Calculations on CsZnAs (P4/nmm) with BEEF-vdW yield a minimum optical phonon frequency ω_min at the Γ point (imaginary modes negative) of 47.68 cm^-1.

With LDA, we obtain for TiSTe (P-3m1) a minimum optical phonon frequency ω_min at the Γ point (imaginary modes negative) of 46.29 cm^-1.

With rVV10, we obtain for Ca3Sb2S4Te2 (R-3m) (biaxially strained by -0.75% in the (0001) plane) a minimum optical phonon frequency ω_min at the Γ point (imaginary modes negative) of 25.20 cm^-1.

Calculations on rubidium cadmium chloride (RbCdCl3) (P63/mmc) (biaxially strained by +0.75% in the (10-10) plane) with PET-OMat-S (machine-learned potential) yield a minimum optical phonon frequency ω_min at the Γ point (imaginary modes negative) of -29.03 cm^-1.

With HSE06, we obtain for V3Mo3Pd2 (R32) a minimum optical phonon frequency ω_min at the Γ point (imaginary modes negative) of 104.9 cm^-1.

Calculations on tetragonal TaNi3 (biaxially strained by -2.4% in the (001) plane) with EAM (force field) yield a minimum optical phonon frequency ω_min at the Γ point (imaginary modes negative) of 142.1 cm^-1.

Calculations on MgCd3Hg2Se6 (P3m1) with N12 yield a minimum optical phonon frequency ω_min at the Γ point (imaginary modes negative) of 19.02 cm^-1.

With LDA, we obtain for wurtzite cadmium oxide (P63mc) a minimum optical phonon frequency ω_min at the Γ point (imaginary modes negative) of 59.67 cm^-1.

Calculations on VBiO5 (C2/c) (biaxially strained by +1.5% in the (001) plane) with r2SCAN yield a minimum optical phonon frequency ω_min at the Γ point (imaginary modes negative) of 37.58 cm^-1.

Calculations on Li4AgAu3Se4 (C2/m) (with the lattice vectors of Li4AgAu3S4) with SevenNet-l3i5 (machine-learned potential) yield a minimum optical phonon frequency ω_min at the Γ point (imaginary modes negative) of -43.67 cm^-1.

With r2SCAN, we obtain for ordered Sc1.5In0.5YN3 (P3m1) a minimum optical phonon frequency ω_min at the Γ point (imaginary modes negative) of 81.61 cm^-1, a Tr(κ_L)/3 at 300 K of 9.309 W m-1 K-1, a phonon thermal conductivity perpendicular to the c-axis at 300 K of 10.47 W m-1 K-1 and an average κ_L at 300 K (isotopically pure) of 9.313 W m-1 K-1.

With r²SCAN+rVV10, we obtain for Ge2SSe2Te (P3m1) a minimum optical phonon frequency ω_min at the Γ point (imaginary modes negative) of 23.74 cm^-1.

With HSE06, we obtain for TiCu3Zn4 (P4/mmm) a minimum optical phonon frequency ω_min at the Γ point (imaginary modes negative) of 99.18 cm^-1.

Calculations on Rb2AgF5 (P4/mmm) with r2SCAN yield a minimum optical phonon frequency ω_min at the Γ point (imaginary modes negative) of 50.65 cm^-1.

With PBEsol, we obtain for Al3GaO4 (P1) a minimum optical phonon frequency ω_min at the Γ point (imaginary modes negative) of 138.9 cm^-1, a mean high-frequency relative permittivity of 4.277 and a long-wavelength index of refraction (isotropic average) of 2.068.

Calculations on ordered Hg0.4Mg0.6S0.4Te0.6 (Imm2) with PET-MAD-S 1.6 (machine-learned potential) yield a minimum optical phonon frequency ω_min at the Γ point (imaginary modes negative) of 19.07 cm^-1.